Q: What does HSE06 give for ZnSiO3 (space group R3m)?
A: The calculated max. energy gap near E_F is 3.995 eV and the calculated energy of the lowest unoccupied state relative to the highest occupied state is 3.995 eV.